DFT results

| Formula | Symmetry | Theory | Remark | Single-crystal elastic constant C11 [GPa] | Single-crystal elastic constant C12 [GPa] | Single-crystal elastic constant C13 [GPa] | Single-crystal elastic constant C33 [GPa] | Single-crystal elastic constant C44 [GPa] | Single-crystal elastic constant C14 [GPa] |
|---|---|---|---|---|---|---|---|---|---|
| rhombohedral Nb2O8Sr3 | R-3m, No. 166 | r²SCAN | elastically unstable | 107 | 47.4 | 72.1 | 221 | -6.2 | -0.2 |